First-principles data

| Formula | Symmetry | Method | Result |
|---|---|---|---|
| PtPd2Mg3Sc3 | P-62m | r2SCAN meta-GGA | interband ε_2 at 3 eV 8.0; interband ε_2 at 5 eV 6.4 |
| Pd5LuAs | P4/mmm | r2SCAN meta-GGA | interband ε_2 at 3 eV 12; interband ε_2 at 5 eV 8.6 |
| Sn4BiTe7 | P-3m1 | r²SCAN+rVV10 | interband ε_2 at 0.5 eV 55; interband ε_2 at 0.75 eV 27; interband ε_2 at 1 eV 13; interband ε_2 at 1.25 eV 11; interband ε_2 at 1.5 eV 13; interband ε_2 at 2 eV 29 |
| BaSr2In2 | P4/mbm | r2SCAN meta-GGA | interband ε_2 at 3 eV 3.6; interband ε_2 at 5 eV 4.3 |